Simulation summary

At the PBE0-D3(BJ)//ωB97X-D3(BJ) level, the electron-impact fragmentation of Mo(O)H gas into the cation MoO⁺ and the atomic anion H⁻ (remark: not checked against measurements; a ground state's spin is unsure) shows a 0 K thermochemical limit for the reaction of 9.88 eV.

At the rev-vdW-DF2 on r2SCAN+rVV10 geometries level, one Pd atom on free-standing pristine monolayer 1T-HfS2 (remark: not checked against measurements; may not be converged) shows a penetration barrier through the sheet from the landing site of 2.61 eV.